Calculated properties

Q: What does ωB97M-V/SMD//B3LYP-D4 give for intermediate 1 in the scission of the Si-O bond of SiO₂ (cluster model SiF₃-OSi(OH)F₂) by H₃PO₄ in an aqueous medium (3 further explicit waters, etchant at 1 mol/L, associative path; at this point: adduct)?
A: The Si-O Wiberg bond order (bond to the leaving group) is 0.66, the intrinsic atomic orbital charge on the central Si is 2.04 e and the intrinsic atomic orbital charge on the leaving O is -1.02 e.

Q: What does ωB97M-V/SMD//B3LYP-D4 give for the first intermediate in the aqueous cleavage of the Si-O bond of Si(OSiH3)2(OH)-OSiH3 (a cluster model of SiO2) by HF with H3PO4 (3 further explicit waters, etchant at 1 mol/L, its parts already together, associative path; at this point: adduct)?
A: The Si-O Wiberg bond order (bond to the leaving group) is 0.52, the intrinsic atomic orbital charge on the central Si is 1.89 e, the intrinsic atomic orbital charge on the leaving O is -0.99 e and the Si-F Wiberg bond order (new bond) is 0.47.

Q: What does ωB97M-V/SMD//B3LYP-D4 give for the transition state in the aqueous cleavage of the Si-O bond of Si(CH3)3-OSi(OH)3 (a cluster model of a silylated oxide or low-k film) by water (helped by HF) (3 further explicit waters, etchant at 1 mol/L, direct path with no adduct; at this point: Si-O forms, Si-O breaks and H transfer)?
A: The Si-O Wiberg bond order (bond to the leaving group) is 0.18, the intrinsic atomic orbital charge on the central Si is 1.52 e, the intrinsic atomic orbital charge on the leaving O is -0.90 e and the Si-O Wiberg bond order (forming bond) is 0.43.

Q: What does ωB97M-V/SMD//B3LYP-D4 give for the intermediate in the aqueous cleavage of the Si-O bond of Si(OH)3-OSi(OH)3 (a cluster model of SiO2) by acid hydrolysis with H3O⁺ (1 further explicit water, etchant at 1 mol/L, associative path; at this point: adduct)?
A: The Si-O Wiberg bond order (bond to the leaving group) is 0.45, the intrinsic atomic orbital charge on the central Si is 1.91 e and the intrinsic atomic orbital charge on the leaving O is -0.87 e.

Q: What does ωB97M-V/SMD//B3LYP-D4 give for the second transition state in the aqueous cleavage of the Si-O bond of Si(CH2Cl)(OH)2-OSiH3 (a cluster model of a low-k film or a silane's monolayer) by HF (3 further explicit waters, etchant at 1 mol/L, associative path; at this point: H transfer)?
A: The Si-O Wiberg bond order (bond to the leaving group) is 0.41, the intrinsic atomic orbital charge on the central Si is 1.83 e and the intrinsic atomic orbital charge on the leaving O is -0.90 e.

Q: What does ωB97M-V/SMD//B3LYP-D4 give for the third transition state in the aqueous cleavage of the Si-O bond of SiF3-OSi(OH)3 (a cluster model of SiO2) by HF (3 further explicit waters, etchant at 1 mol/L, associative path; at this point: H transfer)?
A: The Si-O Wiberg bond order (bond to the leaving group) is 0.45, the intrinsic atomic orbital charge on the central Si is 1.99 e and the intrinsic atomic orbital charge on the leaving O is -0.92 e.

Q: What does ωB97M-V/SMD//B3LYP-D4 give for the first transition state in the aqueous cleavage of the Si-O bond of Si(OH)3-OTi(OH)3 (a cluster model of a silicate of Ti) by water (helped by H3PO4) (3 further explicit waters, etchant at 1 mol/L, associative path; at this point: Si-O forms)?
A: The Si-O Wiberg bond order (bond to the leaving group) is 0.65, the intrinsic atomic orbital charge on the central Si is 1.89 e, the intrinsic atomic orbital charge on the leaving O is -0.85 e and the Si-O Wiberg bond order (forming bond) is 0.20.

Task: estimate the ωB97M-V/SMD//B3LYP-D4 result for the third transition state in the aqueous cleavage of the Si-O bond of Si(OH)F2-OSiH3 (a cluster model of SiO2) by HF with H3PO4 (3 further explicit waters, etchant at 1 mol/L, its parts already together, associative path; at this point: Si-O breaks).
Answer: Si-O Wiberg bond order (bond to the leaving group) 0.23, intrinsic atomic orbital charge on the central Si 2.06 e and intrinsic atomic orbital charge on the leaving O -0.86 e

Q: What does ωB97M-V/SMD//B3LYP-D4 give for the second transition state in the aqueous cleavage of the Si-O bond of Si((CH2)3NH2)(OH)2-OSiH3 (a cluster model of a low-k film or a silane's monolayer) by HF (3 further explicit waters, etchant at 1 mol/L, associative path; at this point: Si-O breaks)?
A: The Si-O Wiberg bond order (bond to the leaving group) is 0.22, the intrinsic atomic orbital charge on the central Si is 1.83 e and the intrinsic atomic orbital charge on the leaving O is -1.04 e.

Q: What does ωB97M-V/SMD//B3LYP-D4 give for the first transition state in the aqueous cleavage of the Si-O bond of Si(OH)3-OSi(OH)3 (a cluster model of SiO2) by F⁻ with NH4⁺ (3 further explicit waters, etchant at 1 mol/L, its parts already together, associative path; at this point: Si-F forms)?
A: The Si-O Wiberg bond order (bond to the leaving group) is 0.69, the intrinsic atomic orbital charge on the central Si is 1.91 e, the intrinsic atomic orbital charge on the leaving O is -1.03 e and the Si-F Wiberg bond order (forming bond) is 0.24.

Task: estimate the ωB97M-V/SMD//B3LYP-D4 result for the intermediate in the aqueous cleavage of the Si-O bond of Si(CH3)2(OH)-OSi(OH)3 (a cluster model of a low-k organosilicate) by water (helped by H3PO4) (3 further explicit waters, etchant at 1 mol/L, associative path; at this point: adduct).
Answer: Si-O Wiberg bond order (bond to the leaving group) 0.34, intrinsic atomic orbital charge on the central Si 1.65 e and intrinsic atomic orbital charge on the leaving O -0.86 e

Task: estimate the ωB97M-V/SMD//B3LYP-D4 result for the fourth intermediate in the aqueous cleavage of the Si-O bond of Si(OH)F2-OSiH3 (a cluster model of SiO2) by HF2⁻ with NH4⁺ (3 further explicit waters, etchant at 1 mol/L, its parts already together, associative path; at this point: adduct).
Answer: Si-O Wiberg bond order (bond to the leaving group) 0.36, intrinsic atomic orbital charge on the central Si 1.97 e and intrinsic atomic orbital charge on the leaving O -0.85 e

Task: estimate the ωB97M-V/SMD//B3LYP-D4 result for the second transition state in the aqueous cleavage of the Si-O bond of Si(OSiH3)F2-OSiH3 (a cluster model of SiO2) by water (helped by ethylenediamine) (3 further explicit waters, etchant at 1 mol/L, associative path; at this point: 2 H transfers).
Answer: Si-O Wiberg bond order (bond to the leaving group) 0.69, intrinsic atomic orbital charge on the central Si 1.96 e and intrinsic atomic orbital charge on the leaving O -1.02 e

Q: What does ωB97M-V/SMD//B3LYP-D4 give for the second transition state in the aqueous cleavage of the Si-O bond of SiF3-OSiH3 (a cluster model of SiO2) by water (helped by ethylenediamine) (3 further explicit waters, etchant at 1 mol/L, associative path; at this point: Si-O forms and H transfer)?
A: The Si-O Wiberg bond order (bond to the leaving group) is 0.58, the intrinsic atomic orbital charge on the central Si is 1.98 e, the intrinsic atomic orbital charge on the leaving O is -1.02 e and the Si-O Wiberg bond order (forming bond) is 0.07.

Q: What does ωB97M-V/SMD//B3LYP-D4 give for the first transition state in the aqueous cleavage of the Si-O bond of Si(OH)3-OPO(OH)2 (a cluster model of phosphosilicate glass) by HF2⁻ (3 further explicit waters, etchant at 1 mol/L, associative path; at this point: Si-F forms and 2 H transfers)?
A: The Si-O Wiberg bond order (bond to the leaving group) is 0.64, the intrinsic atomic orbital charge on the central Si is 1.93 e, the intrinsic atomic orbital charge on the leaving O is -0.98 e and the Si-F Wiberg bond order (forming bond) is 0.21.

Q: What does ωB97M-V/SMD//B3LYP-D4 give for the intermediate in the aqueous cleavage of the Si-O bond of Si(OH)3-OSi(OH)3 (a cluster model of SiO2) by water (helped by H2PO4⁻) (3 further explicit waters, etchant at 1 mol/L, associative path; at this point: adduct)?
A: The Si-O Wiberg bond order (bond to the leaving group) is 0.48, the intrinsic atomic orbital charge on the central Si is 1.87 e and the intrinsic atomic orbital charge on the leaving O is -1.00 e.

Q: What does ωB97M-V/SMD//B3LYP-D4 give for the second transition state of attack by aqueous HF with H₃O⁺ on the SiO₂ model cluster Si(OSiH₃)₃-OSiH₃ (Si–O cleavage pathway) (3 further explicit waters, etchant at 1 mol/L, its parts already together, associative path; at this point: H transfer)?
A: The Si-O Wiberg bond order (bond to the leaving group) is 0.47, the intrinsic atomic orbital charge on the central Si is 1.90 e and the intrinsic atomic orbital charge on the leaving O is -0.91 e.

Task: estimate the ωB97M-V/SMD//B3LYP-D4 result for the first transition state in the aqueous cleavage of the Si-O bond of Si(OH)3-OSi(OH)F2 (a cluster model of SiO2) by acid hydrolysis with H3O⁺ (3 further explicit waters, etchant at 1 mol/L, associative path; at this point: Si-O forms).
Answer: Si-O Wiberg bond order (bond to the leaving group) 0.62, intrinsic atomic orbital charge on the central Si 1.93 e, intrinsic atomic orbital charge on the leaving O -1.03 e and Si-O Wiberg bond order (forming bond) 0.21

Task: estimate the ωB97M-V/SMD//B3LYP-D4 result for aqueous Si(CH3)2(CH2OC(O)(C(CH3)(=CH2)))-OCH2CH3 (before any attack on the bond shown by the dash).
Answer: Si-O Wiberg bond order (bond to the leaving group) 0.74, intrinsic atomic orbital charge on the central Si 1.57 e, intrinsic atomic orbital charge on the leaving O -0.75 e, HOMO energy -9.720 eV and LUMO energy (may be a diffuse state) 0.772 eV

Q: What does ωB97M-V/SMD//B3LYP-D4 give for the first intermediate in the aqueous cleavage of the Si-O bond of Si(OH)2-O in the ring Si(OH)2O(SiH2O) (a cluster model of strained SiO2) by acid hydrolysis with H3O⁺ (3 further explicit waters, etchant at 1 mol/L, associative path; at this point: adduct)?
A: The Si-O Wiberg bond order (bond to the leaving group) is 0.59, the intrinsic atomic orbital charge on the central Si is 1.87 e and the intrinsic atomic orbital charge on the leaving O is -0.99 e.

Task: estimate the ωB97M-V/SMD//B3LYP-D4 result for the third transition state in the aqueous cleavage of the Si-O bond of Si(OSiH3)F2-OSiH3 (a cluster model of SiO2) by HF with H3PO4 (3 further explicit waters, etchant at 1 mol/L, its parts already together, associative path; at this point: Si-O breaks).
Answer: Si-O Wiberg bond order (bond to the leaving group) 0.24, intrinsic atomic orbital charge on the central Si 2.06 e and intrinsic atomic orbital charge on the leaving O -0.86 e

Task: estimate the ωB97M-V/SMD//B3LYP-D4 result for the second transition state in the aqueous cleavage of the Si-O bond of Si(NHSiH3)(OSiH3)(OH)-OSiH3 (a cluster model of silicon oxynitride) by acid hydrolysis with H3O⁺ (3 further explicit waters, etchant at 1 mol/L, associative path; at this point: H transfer).
Answer: Si-O Wiberg bond order (bond to the leaving group) 0.70, intrinsic atomic orbital charge on the central Si 1.86 e and intrinsic atomic orbital charge on the leaving O -1.01 e

Task: estimate the ωB97M-V/SMD//B3LYP-D4 result for the second intermediate in the aqueous cleavage of the Si-O bond of SiF3-OSi(OH)3 (a cluster model of SiO2) by HF with H3O⁺ (3 further explicit waters, etchant at 1 mol/L, its parts already together, associative path; at this point: adduct).
Answer: Si-O Wiberg bond order (bond to the leaving group) 0.51, intrinsic atomic orbital charge on the central Si 1.99 e and intrinsic atomic orbital charge on the leaving O -0.99 e

Task: estimate the ωB97M-V/SMD//B3LYP-D4 result for the first transition state in the aqueous cleavage of the Si-O bond of Si(OH)3-OSi(OH)3 (a cluster model of SiO2) by HO2⁻ (keeping its O-O bond) (3 further explicit waters, etchant at 1 mol/L, associative path; at this point: Si-O forms and H transfer).
Answer: Si-O Wiberg bond order (bond to the leaving group) 0.68, intrinsic atomic orbital charge on the central Si 1.91 e, intrinsic atomic orbital charge on the leaving O -1.02 e and Si-O Wiberg bond order (forming bond) 0.21

Q: What does ωB97M-V/SMD//B3LYP-D4 give for intermediate 1 in the scission of the Si-O bond of SiO₂ (cluster model Si(OSiH₃)₂F-OSiH₃) by H₃PO₄ in an aqueous medium (3 further explicit waters, etchant at 1 mol/L, associative path; at this point: adduct)?
A: The Si-O Wiberg bond order (bond to the leaving group) is 0.71, the intrinsic atomic orbital charge on the central Si is 1.90 e and the intrinsic atomic orbital charge on the leaving O is -1.01 e.

Task: estimate the ωB97M-V/SMD//B3LYP-D4 result for the second intermediate in the aqueous cleavage of the Si-O bond of Si(OSi(OH)3)F2-OSi(OH)3 (a cluster model of SiO2) by water (3 further explicit waters, in pure water, associative path; at this point: adduct).
Answer: Si-O Wiberg bond order (bond to the leaving group) 0.64, intrinsic atomic orbital charge on the central Si 1.96 e and intrinsic atomic orbital charge on the leaving O -1.02 e

Q: What does ωB97M-V/SMD//B3LYP-D4 give for the intermediate in the aqueous cleavage of the Si-O bond of Si(CH3)-O at a corner of the cage Si4O6, whose other corners bear H (a cluster model of a low-k organosilicate) by HF with H3O⁺ (3 further explicit waters, etchant at 1 mol/L, its parts already together, associative path; at this point: adduct)?
A: The Si-O Wiberg bond order (bond to the leaving group) is 0.54, the intrinsic atomic orbital charge on the central Si is 1.78 e, the intrinsic atomic orbital charge on the leaving O is -1.04 e and the Si-F Wiberg bond order (new bond) is 0.40.

Task: estimate the ωB97M-V/SMD//B3LYP-D4 result for the first transition state in the aqueous cleavage of the Si-O bond of SiF2-O in the ring SiF2O(SiH2O)2 (a cluster model of strained SiO2) by HF (3 further explicit waters, etchant at 1 mol/L, associative path; at this point: Si-F forms and 2 H transfers).
Answer: Si-O Wiberg bond order (bond to the leaving group) 0.71, intrinsic atomic orbital charge on the central Si 2.02 e, intrinsic atomic orbital charge on the leaving O -1.01 e and Si-F Wiberg bond order (forming bond) 0.17

Task: estimate the ωB97M-V/SMD//B3LYP-D4 result for the first transition state in the aqueous cleavage of the Si-O bond of SiF3-OSO2OH (a cluster model of SiO2 in sulfuric acid) by H3PO4 (3 further explicit waters, etchant at 1 mol/L, associative path; at this point: Si-O forms).
Answer: Si-O Wiberg bond order (bond to the leaving group) 0.70, intrinsic atomic orbital charge on the central Si 2.08 e, intrinsic atomic orbital charge on the leaving O -0.95 e and Si-O Wiberg bond order (forming bond) 0.22

Task: estimate the ωB97M-V/SMD//B3LYP-D4 result for the second transition state in the aqueous cleavage of the Si-O bond of Si(OPO(OH)2)(OSiH3)2-OSiH3 (a cluster model of SiO2) by water (3 further explicit waters, in pure water, associative path; at this point: H transfer).
Answer: Si-O Wiberg bond order (bond to the leaving group) 0.65, intrinsic atomic orbital charge on the central Si 1.87 e and intrinsic atomic orbital charge on the leaving O -0.99 e

Task: estimate the ωB97M-V/SMD//B3LYP-D4 result for the intermediate in the aqueous cleavage of the Si-O bond of Si(OSiH3)2(CH3)-OSiH3 (a cluster model of a low-k organosilicate) by NH2OH (by its O) (3 further explicit waters, etchant at 1 mol/L, associative path; at this point: adduct).
Answer: Si-O Wiberg bond order (bond to the leaving group) 0.65, intrinsic atomic orbital charge on the central Si 1.75 e and intrinsic atomic orbital charge on the leaving O -0.99 e

Task: estimate the ωB97M-V/SMD//B3LYP-D4 result for the second transition state in the aqueous cleavage of the Si-O bond of Si(OH)F2-OH by water (3 further explicit waters, in pure water, associative path; at this point: Si-O breaks and 2 H transfers).
Answer: Si-O Wiberg bond order (bond to the leaving group) 0.52, intrinsic atomic orbital charge on the central Si 1.97 e and intrinsic atomic orbital charge on the leaving O -0.86 e